CuPt2NiAl4 in Pmmm; r²SCAN; DOS within ~0.4 eV of EF: 0.283 states/eV per atom; formation energy referenced to the P4/mmm phases of Pt3NiAl4 and Cu3NiAl4: -16.62 meV/atom
CoNiCu3Al5 in P4mm, Ga_Al (site 5 of 5), on 1 of 20 sublattice sites; GGA-PBEsol; DOS within ~0.4 eV of EF: 0.275 states/eV per atom; spin polarization P close to the Fermi level: -5.90 %; M_tot per cell: 2.007 μ_B; largest local magnetic moment (spin contribution): 0.513 μ_B
Sc5Ge3 in P6_3/mcm; GGA-PBEsol; DOS within ~0.4 eV of EF: 0.670 states/eV per atom
ZrNbTe4 in P-3m1; HSE06+D3(BJ); DOS within ~0.4 eV of EF: 0.396 states/eV per atom
Fe2Pd3Pt3 in Fmmm; vdW-DF-cx (remark: not the ground state); DOS within ~0.4 eV of EF: 1.059 states/eV per atom; spin polarization P close to the Fermi level: -43.02 %; largest local magnetic moment (spin contribution): 3.270 μ_B
Cr3Si in Pm-3n; rev-vdW-DF2; DOS within ~0.4 eV of EF: 0.702 states/eV per atom
BaMg2AuAg in I4mm, Sr_Ba, on 1 of 5 sublattice sites; r²SCAN; DOS within ~0.4 eV of EF: 0.494 states/eV per atom
Magnéli phase Ti6O11 in P-1, Bi substituting for Ti (site 5 of 6), 1 in 12; HSE; DOS within ~0.4 eV of EF: 0.117 states/eV per atom; spin polarization P close to the Fermi level: 57.58 %; M_tot per cell: 3 μ_B; largest local magnetic moment (spin contribution): 0.648 μ_B
VIr3 in Pm-3m, Nb substituting for V, 1 in 8; OFR2; DOS within ~0.4 eV of EF: 0.598 states/eV per atom
Nb3Ru4In in R-3m; r²SCAN; DOS within ~0.4 eV of EF: 0.980 states/eV per atom
Au6Zn8Sn in R-3; GGA-PBEsol; DOS within ~0.4 eV of EF: 0.256 states/eV per atom
AgGa4Al3 in P-1, neutral V_Al (12-fold site), supercell of 32 atoms; r²SCAN; DOS within ~0.4 eV of EF: 0.370 states/eV per atom
Ti5Pd in P4/mmm, neutral Ti_Pd, supercell of 24 atoms; r²SCAN; DOS within ~0.4 eV of EF: 1.409 states/eV per atom
Hf3Ge2 in P4/mbm, Li_Hf (4-fold site), on 1 of 18 sublattice sites; HSE03; DOS within ~0.4 eV of EF: 0.463 states/eV per atom
Ca3Cu2O4Br2 in I4/mmm, Cl_Br, x_Cl = 25%; r2SCAN+rVV10; DOS within ~0.4 eV of EF: 0.143 states/eV per atom
CsCl-type RhIn in Pm-3m; HSE; DOS within ~0.4 eV of EF: 0.399 states/eV per atom
ordered HfTaS2.5Se1.5 in P3m1, neutral V_Se (site 1 of 3), supercell of 36 atoms; GAM (remark: doubtful: the cell's symmetry or starting geometry may have kept it from a lower structure); DOS within ~0.4 eV of EF: 0.482 states/eV per atom
NaInGe in F-43m, neutral Ge_i, supercell of 24 atoms; r2SCAN+SOC; DOS within ~0.4 eV of EF: 0.198 states/eV per atom
PtNi12Sb3 in P4/mmm; vdW-DF3-opt2; DOS within ~0.4 eV of EF: 1.167 states/eV per atom
RuCo7Si8 in R3, neutral V_Si (site 4 of 4), supercell of 32 atoms; GGA-PBEsol; DOS within ~0.4 eV of EF: 0.698 states/eV per atom; spin polarization P close to the Fermi level: -11.83 %; M_tot per cell: 2.496 μ_B; largest local magnetic moment (spin contribution): 0.295 μ_B
ZrIrP in P31m, Ru_Ir, on 1 of 9 sublattice sites; HSEsol; DOS within ~0.4 eV of EF: 0.368 states/eV per atom
ordered Hf0.25Zr0.75TiN in Pm; OFR2; DOS within ~0.4 eV of EF: 0.512 states/eV per atom
Fe7Co in Pmmm, neutral V_Co, supercell of 32 atoms; r²SCAN; DOS within ~0.4 eV of EF: 0.637 states/eV per atom; spin polarization P close to the Fermi level: -56.92 %; M_tot per cell: 80.18 μ_B; largest local magnetic moment (spin contribution): 2.957 μ_B
RhPt in P4/nmm, neutral V_Rh, supercell of 32 atoms; GGA-PBEsol; DOS within ~0.4 eV of EF: 1.419 states/eV per atom
SrRuSn3 in I4mm, Pb_Sn (6-fold site), on 1 of 15 sublattice sites; GGA-PBEsol (remark: doubtful: the cells may differ in a second way, such as a distortion that only some of them made, so their differences needn't come from the stated change); DOS within ~0.4 eV of EF: 0.602 states/eV per atom
B2 RhAl in Pm-3m, Ru substituting for Al, 12.5% Ru; HSE; DOS within ~0.4 eV of EF: 0.311 states/eV per atom; spin polarization P close to the Fermi level: -18.72 %; largest local magnetic moment (spin contribution): 2.548 μ_B
TiTaSi in P31m; r²SCAN (remark: doubtful: the average over energy may be far from the value at the Fermi level itself, and can even change the other way); DOS within ~0.4 eV of EF: 0.758 states/eV per atom
RuIr2Si2 in P-3m1, Au_Ir, on 1 of 12 sublattice sites; optB88-vdW; DOS within ~0.4 eV of EF: 0.449 states/eV per atom
TiTa5 in P2_1/m; OFR2; DOS within ~0.4 eV of EF: 1.438 states/eV per atom
PtAu15 in P-6m2, Zn_Au (site 2 of 5), x_Zn = 6.67%; GGA-PBEsol; DOS within ~0.4 eV of EF: 0.321 states/eV per atom
Zr3TaMn8 in Cm, Re substituting for Mn (site 3 of 4), 1 in 24; HSE; DOS within ~0.4 eV of EF: 0.395 states/eV per atom; spin polarization P close to the Fermi level: -2.31 %; M_tot per cell: 56.15 μ_B; largest local magnetic moment (spin contribution): 3.327 μ_B
ZrMoSi in Pnma, W_Mo, x_W = 12.5%; DFT-LDA; DOS within ~0.4 eV of EF: 0.479 states/eV per atom